DFT results

Calculations on one impact of a neutral 15 eV He atom on bare W(100) surface (incident along the normal, on a line that passes 1.36 Å from W at the top and 1.23 Å from W 1.5 Å below the top, slab at 0 K, at the moment of the greatest force on the projectile) with r2SCAN molecular dynamics (remark: one trajectory, not a mean) yield an instantaneous force on the projectile of 34.1 eV/Å, an internuclear distance between the projectile and the closest W atom of 1.22 Å, a depth of the incident particle beneath the highest host atom (negative when above) of 0.75 Å and a kinetic energy of the projectile of 3.45 eV.
With PBE0-D3(BJ), we obtain for the gas-phase reaction Mo(CO)6 → Mo(CO)5 + CO (remark: this method missed its lab check) a ΔH_diss(298 K) of the bond of 170.3 kJ/mol and a ΔS(298 K, 1 bar) for the reaction of 167 J/(mol K).
With ωB97M-V//ωB97X-D3(BJ), we obtain for the precomplex for the vapor-phase addition of HN(CH3)2 to cyclic OSiH2OSiH2OSiH2OSiH2 forming CH3N(CH3)SiH2OSiH2OSiH2OSiH2OH (singlet; second reactant: a molecular model of a siloxane ring of four Si; surface modeled: silica) (remark: not checked against measurements) a relative enthalpy at 298 K (vs. separated reactants) of -31.2 kJ/mol.
With scalar-relativistic LDA, we obtain for an isolated Os⁰–Au⁰ atom pair (lowest-energy state found, with respect to the isolated atoms) (remark: not checked against measurements) a two-body interaction energy at 1 Å separation of 319.8 eV and a two-body interaction energy at 1.1 Å separation of 196.8 eV.
With LAK on r2SCAN geometries, we obtain for an O atom (bonded to 2 In and 2 Zn; 2.76 Å from the defect) at an O vacancy (charge +2; the missing O was bonded to 2 In, 1 Ga and 1 Zn; nearest metals Zn at 2.2 Å, Ga at 2.4 Å, In at 2.4 Å, In at 2.6 Å and Zn at 3.5 Å) in amorphous In-Ga-Zn oxide (In:Ga:Zn = 2:1:1) (remark: such values missed their lab check; a learned potential made the glass) a ¹⁷O quadrupole coupling C_Q (eQV_zz/h) of 1.56 MHz.
Calculations on CFO* → CO* + F* on Ir(211) with optB88-vdW//rev-vdW-DF2 (remark: the same calculation in rev-vdW-DF2 missed its lab check; the saddle is mainly another motion than the bond's breaking) yield an activation barrier relative to the adsorbed reactant of 0.51 eV.
With r2SCAN-D4/SMD//B3LYP-D4 with 12 explicit outer waters, we obtain for the aqueous equilibrium [Sb(OH)3] + NH3 ⇌ [Sb(NH3)(OH)3] (remark: not checked against measurements, and ωB97M-V/SMD's mean absolute error on binding constants is 1.8 log units) a decimal logarithm of the equilibrium constant K at 25 °C of -0.1.
Calculations on an Al atom (in AlCl2; bonded to 2 Cl, and to 2 F of the surface) of reacted AlCl3 (split into AlCl2F (with F from the slab, on F) and Cl (on Si)) on F–Si(100)(2×1) with one Si–F bond per dimer atom (coverage = 0.85/nm2) with r2SCAN+rVV10 (remark: other products may be lower) yield a shortest Al-Cl bond distance of 2.07 Å, a largest bond length d(Al–Cl) of 2.13 Å, a minimum Al–F bond distance to the substrate of 1.68 Å, a longest Al–F(surf) bond length of 1.93 Å and a z coordinate relative to the highest non-hydrogen atom of the slab without adsorbate of 0.6 Å.
With transition-state theory on optB88-vdW//r2SCAN+rVV10 (no better than guessing on published processes), we obtain for the initial uptake of SnCl4 with no inhibitor on bare (100) face of silicon (asymmetric dimers, p(2×2) periodicity) versus noncrystalline HfO2 carrying 6.7 OH groups per square nanometre (under 10 Pa of precursor) (remark: r2SCAN+rVV10 missed its lab check on sticking probabilities; first steps on ideal surfaces, not a film's selectivity; one patch of a glass that a learned potential made; this approach missed its lab check on selectivity; uptake on HfO2 may be too high; uptake on bare Si may be too high) a log10 of the ratio of the uptake rate on bare Si to that on HfO2 at 250 °C of 0.0, a log10 of the ratio of the uptake rate on bare Si to that on HfO2 at 400 °C of 0.3 and a log10 of the ratio of the uptake rate on bare Si to that on HfO2 at 550 °C of 0.8.
With LAK, we obtain for a V_O in a TiN(001)-electrode stack of amorphous Ta2O5 (site in the amorphous Ta2O5 film with 2 Ta bonds, 3.9 Å from the electrode's outermost plane at interface 1, 8.6×10¹³ cm⁻²) (remark: one site in one model; the oxide holds a little charge at the Fermi level; only its sign was checked against measurements) a change in the barrier to electrons at the gate electrode (positive when the effective work function goes up) of 0.01 eV.
With HSE06 on r2SCAN geometries, we obtain for an O atom (bonded to 2 Ga and 1 Zn; 3.78 Å from the defect) at interstitial H (charge -1; as a hydroxyl; nearest metals Zn at 2.4 Å, Ga at 2.5 Å, Ga at 2.6 Å, In at 2.8 Å and Ga at 2.8 Å) in a-InGaZnO (In:Ga:Zn = 2:1:2) (remark: such values missed their lab check; a learned potential made the glass; the structure isn't a minimum in HSE06; it may ionize in a larger cell; metals trap two of the electrons, and in HSE06 such forms are almost never as stable as charge +1; includes a lasting rearrangement of the glass) a ¹⁷O quadrupole coupling C_Q (eQV_zz/h) of 5.17 MHz.
Calculations on the Mn_Ti–V_O defect dipole at a (100) 180° ferroelectric domain wall in tetragonal PbTiO3 (lattice parameters a and b constrained to those of SrTiO3, defect pair with q = 0 at (0.5, 0.5, 0.5) and (0.5, 0, 0.5) in nonpolar parent coordinates, areal pair density 1/(65 Å²), migrating wall held planar) with HSE06 on r2SCAN+rVV10 geometries (remark: not checked against measurements; may not be converged with the cell's length) yield an easier-direction activation barrier for a domain-wall step across the defect of 0.156 eV, an activation energy for the domain wall to step through the defect (harder direction) of 0.156 eV, a ΔE_barrier for the DW to pass the defect, overall, easier direction of 0.931 eV, an overall DW propagation barrier across the defect site (harder direction) of 0.932 eV and an Eb of the pristine domain wall (same wall area) of 0.402 eV.
Calculations on substitutional manganese on the lanthanum site (Mn_La) in hexagonal lanthanum oxide (spin magnetic moments of 4 and 5 μB in charge states 0 and -1, respectively) with HSE (remark: a lower electronic state was found; such values missed their lab check) yield a Franck–Condon shift dFC in charge state 0, from the geometry of charge state -1 of 1.90 eV and a Franck–Condon shift dFC in charge state -1, from the geometry of charge state 0 of 2.49 eV.
Calculations on HfO2:Al (Pca2₁, 6.25% cation-site substitution, 1.56% of O sites vacant for charge balance) ((111) thin film under +1% biaxial strain, one quasirandom Hf30Al2O63 supercell) with HSE06 on r2SCAN+rVV10 geometries (remark: not checked against measurements) yield a calculated band gap (counting any defect levels) of 5.3 eV.
Calculations on near-interface oxygen vacancy in a-HfO2/a-InGaZn4O7 (0.2 Å into the amorphous HfO2 from interface 1, total charge +2, reaction: H in the O vacancy + H on a nearby anion → the vacancy + H2) with r2SCAN + harmonic transition-state theory (remark: one path at one site in one model; only H's modes are counted; no tunnelling; not checked against measurements) yield a kH/kD for the forward reaction at 125 °C of 3.2, a kH/kD for the forward reaction at 400 °C of 2.2, a H/D KIE for the reverse step at 125 °C of 2.4 and a H/D KIE for the reverse step at 400 °C of 2.2.
With r²SCAN, we obtain for Os on Si's site in 4H-SiC in P63mc (on the quasi-cubic site of Si, net spin 2 μB at charge +2 and 1 μB at charge +1) a configuration-coordinate difference ΔQ between the q = +2 and q = +1 equilibrium geometries of 0.50 amu^½ Å and a maximum atomic displacement between charge states +2 and +1 of 0.03 Å.